First-principles data

Calculations on Ir(Ta) Σ11 (113)/[1-10] symmetric tilt grain boundary, fcc Ir host with Ta at the boundary (one Ir atom replaced by solute per 0.86 nm² of GB, 2.3 Å from the boundary plane) with r2SCAN meta-GGA (remark: this method missed its lab check) yield a segregation energy from a substitutional site in bulk Ir (negative if bound) of -0.04 eV.